According to PBEsol, a (0001)-oriented surface of NpCl$_3$ (No. 176) (10.5 Å slab) has a ⟨d$_{NN}$⟩ of 2.750 Å, a distance between the top and bottom atomic planes of the slab of 8.758 Å and a separation of the closest pair of atoms of 2.674 Å.
According to r2SCAN, a (100)-oriented surface of Nb$_5$W$_2$ (No. 139) (6.4 Å slab) has a ⟨d$_{NN}$⟩ of 2.664 Å, a distance between the top and bottom atomic planes of the slab of 4.922 Å and a separation of the closest pair of atoms of 2.567 Å.
According to PBEsol, a (101)-oriented surface of SrGa$_6$ (No. 125) (9.5 Å slab) has a ⟨d$_{NN}$⟩ of 2.697 Å, a distance between the top and bottom atomic planes of the slab of 9.554 Å and a separation of the closest pair of atoms of 2.571 Å.
At the r2SCAN level, a (001)-oriented surface of Ta$_2$NbC$_3$ (No. 63) (4.4 Å slab) shows a ⟨d$_{NN}$⟩ of 2.143 Å, a distance between the top and bottom atomic planes of the slab of 2.412 Å and a separation of the closest pair of atoms of 2.098 Å.